First-principles data

Calculations on HgP2 (space group P63/mmc) with r2SCAN+D3(BJ) yield a lowest optical phonon at the zone centre (negative if imaginary) of 14.84 cm⁻¹.

Calculations on rock-salt hafnium carbide (+3% biaxial strain in the (111) plane) with SG4 yield a lowest optical phonon at the zone centre (negative if imaginary) of 393.6 cm⁻¹.